Simulation summary

Formula & Space group & Method & Lowest ω_opt(Γ) (< 0 if imaginary) [1/cm] & Direction-averaged optical dielectric constant & Directionally averaged long-wavelength refractive index \\
\hline
Mg6SO3Se2 & P1 & DFT-r2SCAN & 73.35 & 3.966 & 1.992 \\